Within r2SCAN on r2SCAN+rVV10 geometries, a C atom (bonded to 3 H and O; one of 4 alike) of intact adsorbed Hf(OMe)4 on OH-terminated amorphous HfO2 (6.7 OH nm⁻²) (adsorption density 0.84 nm⁻²) (remark: one small patch, and a learned potential made the glass) is found to have a Bader charge of C (ground state) of 0.46 e, a Bader charge of C (with the core hole, counting its charge) of -0.59 e, an adsorbate's gain of Bader electrons with the core hole (which overstates the charge transfer) of 0.17 and a range of the initial-state C 1s shifts over the like atoms (highest less lowest) of 0.41 eV. Within r2SCAN on r2SCAN+rVV10 geometries, a C atom (bonded to 2 H, C and Al, and to Mo of the surface; one of 3 alike) of intact adsorbed AlEt3 on adsorbate-free Mo(110) (adsorption density 0.89 nm⁻²) (remark: at best metastable, as a reacted form is lower) is found to have a Bader charge of C (ground state) of -0.71 e, a Bader charge of C (with the core hole, counting its charge) of -1.34 e, an adsorbate's gain of Bader electrons with the core hole (which overstates the charge transfer) of 0.70 and a range of the initial-state C 1s shifts over the like atoms (highest less lowest) of 0.10 eV. Within r2SCAN on r2SCAN+rVV10 geometries, a C atom (bonded to 3 H and N; one of 8 alike) of intact adsorbed Mo(NMe2)4 on a-Si3N4 with 4.3 NH2/nm² and 4.3 NH/nm² (adsorption density 0.86 nm⁻²) (remark: one small patch, and a learned potential made the glass; the surface is metastable, as it has a lower form; partly dissociated, with a bond stretched by over 18%; a bond of the surface opens) is found to have a Bader charge of C (ground state) of 0.33 e, a Bader charge of C (with the core hole, counting its charge) of -0.81 e, an adsorbate's gain of Bader electrons with the core hole (which overstates the charge transfer) of 0.12 and a range of the initial-state C 1s shifts over the like atoms (highest less lowest) of 0.74 eV. Within r2SCAN on r2SCAN+rVV10 geometries, a C atom (bonded to 3 H and C; one of 4 alike) of intact adsorbed Si(OEt)4 on pristine NiAl(110) (adsorption density 1.08 nm⁻²) (remark: partly dissociated, with a bond stretched by over 18%) is found to have a Bader charge of C (ground state) of 0.02 e and a range of the initial-state C 1s shifts over the like atoms (highest less lowest) of 0.40 eV. Within r2SCAN on r2SCAN+rVV10 geometries, a C atom (bonded to 3 C and Ru; one of 2 alike) of intact adsorbed tricarbonyl(2,3-dimethylbutadiene)ruthenium on Ru(0001)-(2×2) with 0.25 ML of O in hcp sites (adsorption density 0.99 nm⁻²) (remark: at best metastable, as a reacted form is lower) is found to have a Bader charge of C (ground state) of -0.10 e, a Bader charge of C (with the core hole, counting its charge) of -1.20 e and an adsorbate's gain of Bader electrons with the core hole (which overstates the charge transfer) of 0.83. Within r2SCAN on r2SCAN+rVV10 geometries, a C atom (bonded to 3 H and C; one of 12 alike) of gaseous tetrakis(tert-butoxo)tin (Sn(OtBu)4) (free gas-phase molecule) is found to have a Bader charge of C (ground state) of 0.03 e, a Bader charge of C (with the core hole, counting its charge) of -1.07 e and a range of the initial-state C 1s shifts over the like atoms (highest less lowest) of 0.22 eV. A C atom (bonded to 3 H and C; one of 3 alike) of intact adsorbed GaEt3 on OH/H-terminated Si(100)-(2×1) (one of each per dimer, all OH on the same side of the dimer row) (adsorption density 0.85 nm⁻²) was studied in r2SCAN on r2SCAN+rVV10 geometries, where its Bader charge of C (ground state) equals 0.06 e, its Bader charge of C (with the core hole, counting its charge) equals -1.09 e, its adsorbate's gain of Bader electrons with the core hole (which overstates the charge transfer) equals 0.08 and its range of the initial-state C 1s shifts over the like atoms (highest less lowest) equals 0.09 eV. A C atom (in C3H8N; bonded to 3 H and N; one of 2 alike) of reacted Hf(NEtMe)4 (split into C6H16HfN2 (on O and Si) and 2 × C3H8N (on Si)) on dried a-SiO2 with strained, exposed Si atoms and 1.4 free OH groups per nm² (adsorption density 0.69 nm⁻²) was studied in r2SCAN on r2SCAN+rVV10 geometries (remark: one small patch, and a learned potential made the glass; the surface is metastable, as it has a lower form; other products may be lower), where its Bader charge of C (ground state) equals 0.33 e, its Bader charge of C (with the core hole, counting its charge) equals -0.73 e and its adsorbate's gain of Bader electrons with the core hole (which overstates the charge transfer) equals 0.08. A C atom (bonded to H, N and C; one of 2 alike) of gaseous pyridine (isolated molecule) was studied in r2SCAN on r2SCAN+rVV10 geometries, where its Bader charge of C (ground state) equals 0.57 e and its Bader charge of C (with the core hole, counting its charge) equals -0.69 e. Within r2SCAN on r2SCAN+rVV10 geometries, a C atom (in CH3; bonded to 3 H, and to 2 Ru of the surface) of reacted SiMe3F (split into C2H6FSi (on Ru) and CH3 (on Ru)) on pristine RuAl(110) (adsorption density 1.00 nm⁻²) (remark: other products may be lower) is found to have a Bader charge of C (ground state) of -0.33 e, a Bader charge of C (with the core hole, counting its charge) of -1.11 e and an adsorbate's gain of Bader electrons with the core hole (which overstates the charge transfer) of 0.72. A C atom (bonded to O and W, and to Ti of the surface) of intact adsorbed W(CO)6 on bare C54-phase TiSi2(001) (adsorption density 0.64 nm⁻²) was studied in r2SCAN on r2SCAN+rVV10 geometries (remark: the thin slab distorts; the surface is metastable, as it has a lower form; at best metastable, as a reacted form is lower), where its Bader charge of C (ground state) equals 0.53 e, its Bader charge of C (with the core hole, counting its charge) equals -0.10 e and its adsorbate's gain of Bader electrons with the core hole (which overstates the charge transfer) equals 0.83. Within r2SCAN on r2SCAN+rVV10 geometries, a C atom (bonded to H, N and C; one of 2 alike) of intact adsorbed pyridine on clean α-Al2O3(0001) slab (adsorption density 0.73 nm⁻²) is found to have a Bader charge of C (ground state) of 0.50 e and a range of the initial-state C 1s shifts over the like atoms (highest less lowest) of 0.09 eV. Within r2SCAN on r2SCAN+rVV10 geometries, a C atom (bonded to H, 2 C and Co; one of 5 alike) of intact adsorbed CoCp(CO)2 on pristine surface of amorphous InGaZnO4 (adsorption density 0.86 nm⁻²) (remark: one small patch, and a learned potential made the glass; a bond of the surface opens) is found to have a Bader charge of C (ground state) of -0.08 e, a Bader charge of C (with the core hole, counting its charge) of -1.20 e, an adsorbate's gain of Bader electrons with the core hole (which overstates the charge transfer) of 0.27 and a range of the initial-state C 1s shifts over the like atoms (highest less lowest) of 0.12 eV. A C atom (bonded to 3 H and O) of intact adsorbed SiMe3(OMe) on adsorbate-free Rh(111) (adsorption density 1.01 nm⁻²) was studied in r2SCAN on r2SCAN+rVV10 geometries, where its Bader charge of C (ground state) equals 0.44 e, its Bader charge of C (with the core hole, counting its charge) equals -0.63 e and its adsorbate's gain of Bader electrons with the core hole (which overstates the charge transfer) equals 0.39. Within r2SCAN meta-GGA, a carbon substitutional on aluminum in 2H-aluminium nitride (charge +1, atom: C with 4 N at 1.57 to 1.59 Å, part of the defect) is found to have a Bader charge of C (ground state) of 0.99 e. A C atom (bonded to H and 2 C; one of 3 alike) of intact adsorbed pyridine on bare monoclinic ZrO2(-111) (coverage 0.75 per nm²) was studied in r2SCAN on r2SCAN+rVV10 geometries, where its Bader charge of C (ground state) equals 0.14 e, its Bader charge of C (with the core hole, counting its charge) equals -1.24 e, its adsorbate's gain of Bader electrons with the core hole (which overstates the charge transfer) equals 0.14 and its range of the initial-state C 1s shifts over the like atoms (highest less lowest) equals 0.32 eV.